Simulation summary

[DFT (r2SCAN)] ScPdPt6 [P4/mmm]: real part of the dielectric function at 633 nm = -5.4, imaginary part of the dielectric function at 633 nm = 26
[r2SCAN+U+rVV10] AgCuBr3 [C2/c]: E_f = -0.40 eV atom⁻¹
[DFT (r2SCAN)] Sr2Zn3O5 [Immm]: m_h* along b = 0.50 mₑ, hole effective mass along the a axis = 6.3 mₑ, effective hole mass along the crystallographic c axis = 25 mₑ
[DFT (r2SCAN)] Rb2BaOs2O7 [I4/mmm]: electron eff. mass (ab plane) = 0.60 mₑ
[r2SCAN+rVV10] NaPuTeSe [R3m]: calculated band-gap energy (incl. SOC) = 0.32 eV
[DFT (r2SCAN)] Y2IrP [Amm2]: ρλ along the worst axis = 112 ×10⁻¹⁶ Ω m²
[r2SCAN + SOC] NaSr2InCl6 [R3]: VB spin splitting = 2 meV, spin-splitting energy ΔE (CB) = 0.00 meV, linear spin-splitting coefficient of the conduction band = 0.07 eV Å
[DFT (r2SCAN)] LaBi2TaO7 [Imma]: energy separation ΔE to the next valence band = 0.25 eV
[DFT (r2SCAN)] bixbyite Nd2O3: stiffness coefficient c11 = 189 GPa, stiffness coefficient c12 = 105 GPa, stiffness coefficient c44 = 60.6 GPa
[DFT (r2SCAN)] YNi4Zn [F-43m]: Bader partial charge averaged over Y sites = 1.61 e, Bader partial charge averaged over Ni sites = -0.43 e, Bader partial charge averaged over Zn sites = 0.11 e
[hybrid DFT (HSE06)] Li8LuO6 [R-3]: calculated E_g (one spin channel) = 7.35 eV
[DFT (r2SCAN)] Sc8GaAl2 [Immm]: magnetic moment = 0.00 Bohr magnetons per atom
[r2SCAN+rVV10] Ba2PbSbAs [P21/m]: VBM-referenced center of mass of the occupied As 4p partial DOS = -1.44 eV
[r2SCAN+rVV10] RbZn2InBr6 [C2/c]: calculated lowest direct bandgap = 3.75 eV
[DFT (r2SCAN)] SrLa3VO8 [Cmcm]: energy separation ΔE to the next valence band = 0.00 eV
[r2SCAN + SOC] RbLiWS4 [P21/m]: VB spin splitting = 0.00 meV, valence-band spin-splitting coefficient α = 0.00 eV Å, spin-splitting energy ΔE (CB) = 0.00 meV, linear spin-splitting coefficient of the conduction band = 0.00 eV Å
[DFT (r2SCAN)] Mg4PdPtSi2 [P-6m2]: wavelength at the reflectance minimum = 390 nm, minimum reflectance of the dip = 45 %
[r2SCAN+rVV10] Cs2Zn5(HPO4)6·4H2O [P-1]: electron density-of-states effective mass = 0.51 mₑ, effective density of states for electrons at T = 300 K = 9.1e+18 cm⁻³, energy of the next conduction band above the lowest one = 1.92 eV, m_h* = 26 mₑ, hole DOS mass m_dh = 16 mₑ, valence band effective density of states N_v at 300 K = 1.6e+21 cm⁻³
[r2SCAN+rVV10] Sn2Se3 [Pnma]: atomic volume = 27.9 Å3/atom
[r2SCAN+U] CsBa2NpI8 [P2/m]: local magnetic moment on Np = 3.87 Bohr magnetons
[DFT (r2SCAN)] Ba6NiIn2 [P21/c]: NN Ba–Ni separation = 3.02 Å, NN Ba–In separation = 3.56 Å
[DFT (r2SCAN)] Yb2(C2O4)(HPO3)2·4H2O [P-1]: energy above the convex hull = 109 meV atom⁻¹, cohesive energy (E_coh) = 4.69 eV atom⁻¹, calculated density = 3.65 g/cm3, E_form (SOC) = -1.721 eV atom⁻¹
[DFT (r2SCAN)] Mn2N [C2/m]: colour parameter L* = 74, a* value = 0.00, CIELAB yellow-blue coordinate b* = 4, metric chroma C*_ab = 4
[DFT (r2SCAN)] La4Ag3O4S4 [I-42m] (remark: metallic, and in good metals electrons carry most of the heat): Pugh's ratio B/G = 1.97, longitudinal sound velocity v_L = 4.48 km s⁻¹, v_t = 2.46 km s⁻¹, mean acoustic wave velocity = 2.75 km s⁻¹, characteristic Debye temperature Θ = 304 K, theoretical minimum κ_L = 0.72 W/(m K)